First-principles data

Sm-Pt-Cd compound Sm4PtCd (space group F-43m)
functional: DFT-r2SCAN
mass density: 8.93 g cm⁻³
ΔE vs. competing phases: -32 meV per atom
density of states at the Fermi level: 0.74 per eV per atom

lanthanum gold silicide (La3Au4Si4) (space group P-4m2)
functional: DFT-r2SCAN
magnetization M: 0.00 μB per atom